Zr2CoRh (No. 31) / DFT-r2SCAN (remark: metallic, and in good metals electrons carry most of the heat) / B/G 3.26 / longitudinal speed of sound 4.93 km s⁻¹ / sound velocity v_T (shear mode) 2.30 km s⁻¹ / Debye sound velocity v_D 2.59 km s⁻¹ / Debye temperature θ_D 298 K / minimum phonon thermal conductivity 0.79 W/m·K